Calculated properties

* RuAl (Pm3̄m, #221), cleavage through a sheet of Si on Ru sites in the (110) plane, areal density of Si 1.99 per nm² (1 every 4 planar primitive cells), neutral cell, cut across a 2.11 Å interlayer gap, mixed Ru/Al termination on each face: r2SCAN+rVV10 on r2SCAN geometries (remark: not checked against measurements; r2SCAN probably overstates the clean faces' magnetism) change in the rigid work of separation per Si atom (from the pure crystal's) -1.18 eV, peak traction (in rigid separation, estimated at r2SCAN's peak opening) 34.1 GPa, relative change in the peak traction (from the pure crystal's, estimated at r2SCAN's peak opening) -6.8 %